First-principles data

| Crystal | Symmetry | Case | Method | Remark | Be K-edge XANES first-peak cross section (BSE) [Mb] |
|---|---|---|---|---|---|
| K2PbBe2F8 | R-3m | - | the Bethe-Salpeter equation for an X-ray absorption spectrum (on r2SCAN's bands) | - | 15 |
| tetragonal BeZnSn2As4 | I-4 | - | the Bethe-Salpeter equation for an X-ray absorption spectrum (on r2SCAN's bands) | - | 2.80 |
| tetragonal ordered BeGe0.5Si0.5P2 | I-4 | element: Be, site: Be2 | the Bethe-Salpeter equation for an X-ray absorption spectrum (on r2SCAN's bands) | at one of Be's 2 sites | 4.80 |
| Zn4BeS5 | I-4m2 | - | the Bethe-Salpeter equation for an X-ray absorption spectrum (on r2SCAN's bands) | - | 10.4 |
| Cu2BeSnS4 | I-42m | - | the Bethe-Salpeter equation for an X-ray absorption spectrum (on r2SCAN's bands) | - | 7.90 |
| monoclinic ordered BeGeAs0.5P1.5 | C2 | - | the Bethe-Salpeter equation for an X-ray absorption spectrum (on r2SCAN's bands) | - | 4.60 |